## N [C2221], at 1 GPa
r2SCAN+D4 results
strong-absorption onset (α = 10 μm⁻¹): 8.452 eV
R at 589 nm: 3.231 %
refractive index at 589 nm: 1.438
k at 589 nm: 0.000
refractive index at 193 nm: 1.583
k at 193 nm: 0.000
measured: N2 (solid) at ambient pressure: refractive index = 1.22 (at 488 nm, 60 K)

## InGa$_4$AlP$_6$ [Pmm2, #25]
HSEsol results
strong-absorption onset (α = 10 μm⁻¹): 3.144 eV
R at 589 nm: 28.05 %
refractive index at 589 nm: 3.252
k at 589 nm: 0.001
refractive index at 193 nm: 1.965
k at 193 nm: 2.697

## Bi2Ge2S7 [C2/m]
r2SCAN meta-GGA results
strong-absorption onset (α = 10 μm⁻¹): 1.605 eV
R at 589 nm: 34.20 %
refractive index at 589 nm: 3.634
k at 589 nm: 0.786
refractive index at 193 nm: 1.663
k at 193 nm: 1.524

## ScBiO$_4$ [Cmmm, #65], +0.5% isotropic strain within the (010) plane
HSE06 hybrid DFT results
strong-absorption onset (α = 10 μm⁻¹): 3.533 eV
R at 589 nm: 14.20 %
refractive index at 589 nm: 2.209
k at 589 nm: 0.005
refractive index at 193 nm: 2.158
k at 193 nm: 0.440

## NaCdF$_3$ [R3c, #161], uniaxial strain ε = -2% along [11$\bar{2}$0]
r2SCAN meta-GGA results
strong-absorption onset (α = 10 μm⁻¹): 5.633 eV
R at 589 nm: 3.436 %
refractive index at 589 nm: 1.455
k at 589 nm: 0.000
refractive index at 193 nm: 1.617
k at 193 nm: 0.259

## Sc$_2$VAsO$_8$ [Amm2, #38], +2.25% equibiaxial strain in (001), other strain components zero
evGW0@r2SCAN results
strong-absorption onset (α = 10 μm⁻¹): 6.680 eV
R at 589 nm: 8.636 %
refractive index at 589 nm: 1.832
k at 589 nm: 0.000
refractive index at 193 nm: 2.392
k at 193 nm: 0.056

## PbCu$_3$InS$_4$ [Ama2, #40], lattice fixed to that of BaCu$_3$InS$_4$
HSE06 hybrid DFT results
strong-absorption onset (α = 10 μm⁻¹): 2.416 eV
R at 589 nm: 30.66 %
refractive index at 589 nm: 3.471
k at 589 nm: 0.175
refractive index at 193 nm: 2.299
k at 193 nm: 1.949

## HfZrPtS$_3$Se$_3$ [Cm, #8]
PBE0 results
strong-absorption onset (α = 10 μm⁻¹): 2.439 eV
R at 589 nm: 32.79 %
refractive index at 589 nm: 3.679
refractive index at 193 nm: 2.399
k at 193 nm: 1.595

## La3Cu3Sb4 [I-43d], +1.5% biaxial strain in the (110) plane, other dimensions held
HSE06 hybrid DFT results
strong-absorption onset (α = 10 μm⁻¹): 1.392 eV
R at 589 nm: 51.88 %
refractive index at 589 nm: 4.451
k at 589 nm: 2.698
refractive index at 193 nm: 1.205
k at 193 nm: 2.143

## CS2 [Cmce]
rVV10 results
strong-absorption onset (α = 10 μm⁻¹): 2.885 eV
R at 589 nm: 21.57 %
refractive index at 589 nm: 2.735
k at 589 nm: 0.000
refractive index at 193 nm: 1.757
k at 193 nm: 0.321

## Zr$_2$PtS$_6$ [P$\bar{3}$1m, #162], +2% isotropic strain within the (0001) plane
HSE06+D3 results
strong-absorption onset (α = 10 μm⁻¹): 2.405 eV
R at 589 nm: 30.16 %
refractive index at 589 nm: 3.436
k at 589 nm: 0.006
refractive index at 193 nm: 1.957
k at 193 nm: 1.812

## wadsleyite (magnesium orthosilicate)
EV93 results
strong-absorption onset (α = 10 μm⁻¹): 6.926 eV
R at 589 nm: 6.613 %
refractive index at 589 nm: 1.692
k at 589 nm: 0.000
refractive index at 193 nm: 1.937
k at 193 nm: 0.093
measured: refractive index = 1.702 (beta, mean index of birefringent phase)